{"compound": "α-Al2O3", "space_group": "R-3c", "system": "N on O's site next to N on O's site, charge -1, spin 1/2, about C1 symmetry, nucleus: Al with 5 O at 1.87 to 2.01 Å and 1 N at 1.98 Å, 1.98 Å from the atom with the most spin", "method": "r2SCAN on HSE06 geometries", "remark": "the sign means little, as η is near 1", "quadrupole coupling constant CQ(²⁷Al) [MHz]": -3.65}
{"compound": "wurtzite aluminium nitride", "system": "C(N) defect, charge 0, spin 1/2, about Cs symmetry, nucleus: Al with 3 N at 1.87 to 1.89 Å and 1 C at 2.03 Å, 2.03 Å from the atom with the most spin", "method": "r2SCAN on HSE06 geometries", "quadrupole coupling constant CQ(²⁷Al) [MHz]": 8.13, "net unpaired spin inside the atomic Voronoi polyhedron [electrons]": 0.075}